Calculated properties

Calculations on an α-In2Se3-type monolayer of In2Se3 at the transition state of uniform polarization reversal (the polar form is taken with its fourfold metal below and sixfold above, doped by two symmetric gates, carriers at 300 K, atoms held fixed) with LDA (remark: not checked against measurements) yield an electronic free energy relative to its polar form with 10×10¹³ holes per cm² of 58.99 meV per 5-atom cell, an electronic free energy relative to its polar form with 3×10¹³ holes per cm² of 43.60 meV per 5-atom cell, an electronic free energy relative to its polar form with 1×10¹³ holes per cm² of 39.76 meV per 5-atom cell, an electronic free energy relative to its polar form with no carriers of 37.98 meV per 5-atom cell, an electronic free energy relative to its polar form with 1×10¹³ electrons per cm² of 39.12 meV per 5-atom cell and an electronic free energy relative to its polar form with 3×10¹³ electrons per cm² of 39.65 meV per 5-atom cell. Calculations on the N_O-Mg_Si associate in alpha-quartz silica (charge +1, spin 1, about C1 symmetry, nucleus: Si with 3 O at 1.59 to 1.60 Å and 1 N at 1.93 Å, 1.93 Å from the atom with the most spin) with PBEsol on HSE06 geometries (remark: the isotropic part lacks core polarization) yield a ²⁹Si isotropic hf coupling (A_xx + A_yy + A_zz)/3 of -26.5 MHz and an A_dip(²⁹Si) (A∥ = A_iso + 2A_dip) of -2.81 MHz. With GGA-PBEsol, we obtain for Au4/W(110) (unreacted with the surface) (remark: the same calculation in r2SCAN+rVV10 missed its lab check; a larger cell may hold a lower, longer shape) an energy of the heaped or upright form less the flat-lying form of 0.74 eV. Calculations on the V_O-Ag_Zn associate in wurtzite zinc oxide (space group P63mc) (charge +1, atom: Zn with 3 O at 1.89 to 1.91 Å, 2.3 Å from the defect) with PBEsol ΔSCF on r2SCAN geometries (remark: such values missed their lab check, which had only other elements) yield a change in zinc 2p binding energy from its perfect-crystal value of 1.08 eV.